At the DFT-r2SCAN level, Rh on Si's site at the 90° Shockley partial in Si in Fd-3m (Burgers vector 1/6⟨112⟩, line along ⟨110⟩, glide plane (111), core structure: glide set, with the single-period reconstruction, one defect per 15.4 Å of line) (remark: this method missed its lab check) shows a binding energy to the dislocation (positive if they attract, Fermi level at mid-gap, charge -1 at the core and +1 in the bulk) of 1.28 eV, a binding energy to the dislocation (positive if they attract, charge +1) of 0.75 eV, a binding energy to the dislocation (positive if they attract, charge 0) of 1.13 eV and a binding energy to the dislocation (positive if they attract, charge -1) of 1.66 eV.
At the DFT-r2SCAN level, Si-site Al at the Si-core Frank partial dislocation of vacancy character in hexagonal carborundum (SiC) in P6₃mc, no. 186 (4H polytype, b = 1/4[0001], u = ⟨11-20⟩, stacking-fault plane (0001), lowest-energy core model found, linear defect density 1 per 12.3 Å) (remark: this method missed its lab check in Si; the clean core has a lower form, which was corrected for) shows a binding energy to the dislocation (positive if they attract, Fermi level 0.57 eV above the valence band) of 1.75 eV and a binding energy to the dislocation (positive if they attract, Fermi level 1.74 eV above the valence band) of 0.66 eV.